Computed values

According to AM05, KMg4Bi3 [P4/mmm] has a lowest zone-center optical phonon frequency (negative if imaginary) of 42.05 cm^-1.
According to DFT (r2SCAN), rhombohedral CuGeAsTe [R3m] (on the lattice of CuSiAsTe) has a lowest zone-center optical phonon frequency (negative if imaginary) of 45.08 cm^-1.
At the PET-OMat-S (machine-learned potential) level, wurtzite indium antimonide shows a lowest zone-center optical phonon frequency (negative if imaginary) of 30.76 cm^-1.
According to rVV10, orthorhombic LaBrI2 [Cmcm] (-3% biaxial strain in the (010) plane) has a lowest zone-center optical phonon frequency (negative if imaginary) of 49.51 cm^-1.
At the DFT (PBEsol) level, tetragonal Mg2SSe [I-42d] (-2% biaxial strain in the (001) plane) shows a lowest zone-center optical phonon frequency (negative if imaginary) of 80.44 cm^-1, a direction-averaged lattice contribution to the thermal conductivity at 300 K of 9.973 W/(m·K), a κ_L perpendicular to c at 300 K of 9.886 W/(m·K), a lattice thermal conductivity in the c direction at 300 K of 10.15 W/(m·K) and a κ_l,avg (300 K, no isotope scattering) of 10.40 W/(m·K).
At the DFT (r2SCAN) level, trigonal BaV2PdO8 [P-3] (+1% biaxial strain in the (11-20) plane) shows a lowest zone-center optical phonon frequency (negative if imaginary) of 72.72 cm^-1, an orientationally averaged electronic relative permittivity ε_r,∞ of 5.199 and an orientationally averaged refractive index in the long-wavelength limit of 2.280.
According to hybrid DFT (HSE06), trigonal In3AlAs2Bi2 [P3m1] has a lowest zone-center optical phonon frequency (negative if imaginary) of 20.17 cm^-1.
At the vdW-DF-C09 level, hexagonal BaCuSn [P6_3/mmc] shows a lowest zone-center optical phonon frequency (negative if imaginary) of 42.11 cm^-1.
At the PET-OMAD-S+D3(BJ) (machine-learned potential) level, CdI2-type hafnium diselenide (-1.6% uniaxial strain along [11-20]) shows a lowest zone-center optical phonon frequency (negative if imaginary) of 106.8 cm^-1.
At the r2SCAN+D3(BJ)-ATM level, orthorhombic RbNaAuBi [Ama2] shows a lowest zone-center optical phonon frequency (negative if imaginary) of 27.65 cm^-1.
At the DFT (PBEsol) level, rhombohedral Sr2SbCl [R-3m] (on the lattice of Sr2AsCl) shows a lowest zone-center optical phonon frequency (negative if imaginary) of 110.2 cm^-1.
According to DFT (PBEsol), cubic Zr2MoAu [Fm-3m] (+3% biaxial strain in the (001) plane) has a lowest zone-center optical phonon frequency (negative if imaginary) of 113.6 cm^-1.
According to DFT (PBEsol), CdAu2Sn [Pm] has a lowest zone-center optical phonon frequency (negative if imaginary) of 39.63 cm^-1.
At the DFT (PBEsol) level, WPt5 [P-62m] (at 6 GPa) shows a lowest zone-center optical phonon frequency (negative if imaginary) of 84.33 cm^-1.
According to DFT (r2SCAN), trigonal SrCaNCl [P-3m1] has a lowest zone-center optical phonon frequency (negative if imaginary) of 53.43 cm^-1, an orientationally averaged electronic relative permittivity ε_r,∞ of 4.286, an orientationally averaged refractive index in the long-wavelength limit of 2.070 and a birefringence n_∥ − n_⊥ relative to the optic axis of -0.089.
At the DFT (r2SCAN) level, Al2BPAs2 [P3m1] (at 12 GPa) shows a lowest zone-center optical phonon frequency (negative if imaginary) of 53.90 cm^-1.
According to hybrid DFT (HSE06), TaRh2 [Cmmm] has a lowest zone-center optical phonon frequency (negative if imaginary) of 83.04 cm^-1.
At the PET-MAD-S 1.6 (machine-learned potential) level, BaSrAg2P2 [P-3m1] (-3.6% biaxial strain in the (0001) plane) shows a lowest zone-center optical phonon frequency (negative if imaginary) of 79.52 cm^-1.
At the PET-OMAD-S (machine-learned potential) level, tetragonal SrPtPdGa2 [I-4m2] (remark: doubtful: it relaxed to a cell whose proportions differ from the given one's by over 8%) shows a lowest zone-center optical phonon frequency (negative if imaginary) of 66.22 cm^-1.
At the SevenNet-l3i5 (machine-learned potential) level, monoclinic TiNbAl6 [C2/m] shows a lowest zone-center optical phonon frequency (negative if imaginary) of 131.0 cm^-1.
At the PET-OMat-S (machine-learned potential) level, cubic CaZrRhAl [F-43m] shows a lowest zone-center optical phonon frequency (negative if imaginary) of 137.7 cm^-1.
According to DFT (r2SCAN), trigonal CsRbTeF6 [P3] (-0.5% biaxial strain in the (0001) plane) has a lowest zone-center optical phonon frequency (negative if imaginary) of 44.33 cm^-1, an orientationally averaged electronic relative permittivity ε_r,∞ of 2.367, an orientationally averaged refractive index in the long-wavelength limit of 1.538 and a birefringence n_∥ − n_⊥ relative to the optic axis of -0.053.
At the DFT (PBEsol) level, B11 TiAu [P4/nmm] (+3.38% shear strain between [110] and [001]) shows a lowest zone-center optical phonon frequency (negative if imaginary) of 102.6 cm^-1.
According to PET-OMAD-S (machine-learned potential), BeZnCd4Se6 [Cm] has a lowest zone-center optical phonon frequency (negative if imaginary) of 40.02 cm^-1.
According to DFT-LDA, hexagonal Mn3N [P-6m2] has a lowest zone-center optical phonon frequency (negative if imaginary) of 199.7 cm^-1.
According to DFT (PBEsol), MgMoAu2 [P4/mmm] has a lowest zone-center optical phonon frequency (negative if imaginary) of 76.79 cm^-1.
At the hybrid DFT (HSE06) level, orthorhombic Sr2Cu [Pnnm] (on the lattice of Sr2Au) shows a lowest zone-center optical phonon frequency (negative if imaginary) of 32.19 cm^-1.
According to SevenNet-l3i5 (machine-learned potential), Pt3Au2Cu [P-3m1] has a lowest zone-center optical phonon frequency (negative if imaginary) of 22.24 cm^-1.
According to DFT (PBEsol), monoclinic Li2BaCdSb2 [C2/m] has a lowest zone-center optical phonon frequency (negative if imaginary) of 57.56 cm^-1.
At the GFN1-xTB (tight binding) level, monoclinic Ga3In2As4Sb [Cm] shows a lowest zone-center optical phonon frequency (negative if imaginary) of 22.96 cm^-1.
According to hybrid DFT (HSE06), AlB2-type niobium diboride (+2.4% shear strain between [11-20] and [0001]) has a lowest zone-center optical phonon frequency (negative if imaginary) of 421.7 cm^-1.
At the PET-MAD-S 1.6 (machine-learned potential) level, rhombohedral CaZnPH [R-3m] shows a lowest zone-center optical phonon frequency (negative if imaginary) of 93.75 cm^-1.